Simulation summary

Tungsten at the tantalum position in MnTa₃ (space group Pm3̄n) (1 out of 24) was studied in r2SCAN+rVV10, where its substitution energy E_sub equals 0.0 eV.
Gold at the cadmium position in CdKNaS₄Sn (space group I4̄) (1 out of 4) was studied in r2SCAN+D3(BJ)-ATM, where its substitution energy E_sub equals 2.0 eV.
Within r2SCAN meta-GGA, indium at the tin position in antiperovskite CSnY₃ (1 out of 8) is found to have a substitution energy E_sub of 0.3 eV.
Molybdenum at the tungsten position in Nb₆RhW (space group Pm3̄) (1 out of 4) was studied in DFT (PBEsol), where its substitution energy E_sub equals 0.0 eV.
Within DFT (PBEsol), lutetium at the scandium position in Cu₄RhSc (space group F4̄3m) (1 out of 4) is found to have a substitution energy E_sub of 0.0 eV.
P substituting for Te in Zr6RuTe2 (space group P31m) (1 in 6) was studied in SevenNet-l3i5 (machine-learned potential), where its substitution energy E_sub equals -1.3 eV.
Within r2SCAN meta-GGA, zinc at the lithium position (site 2 of 2) in CoLi₂S₄Sn (space group Pc) (1 out of 8) is found to have a substitution energy E_sub of 1.6 eV.
Zinc at the indium position (site 1 of 3) in As₈B₂Ga₃In₃ (space group Pm) (1 out of 6) was studied in HSE06 hybrid DFT (remark: doubtful: it includes the strain energy of another functional's geometry), where its substitution energy E_sub equals 0.3 eV.
Germanium at the carbon position (next to 3 Si and 1 Ti) in C₅NbSi₂Ti₂ (space group P3m1) (1 out of 15) was studied in DFT-LDA (remark: doubtful: it includes the strain energy of another functional's geometry), where its substitution energy E_sub equals 1.5 eV.
Arsenic at the tellurium position (site 4 of 8) in Cd₅Mg₃Te₈ (space group Pm) (1 out of 16) was studied in r2SCAN+rVV10 (remark: doubtful: it includes the strain energy of another functional's geometry), where its substitution energy E_sub equals 1.9 eV.
Within MACE-MPA-0 (machine-learned potential), zinc at the boron position in As₂BGa₂Sb (space group Cm) (1 out of 5) is found to have a substitution energy E_sub of -1.0 eV.
Within DFT-LDA, Ga substituting for Sn in SnGe5 (space group P21/m) (1 in 8) (remark: doubtful: it includes the strain energy of another functional's geometry) is found to have a substitution energy E_sub of -0.2 eV.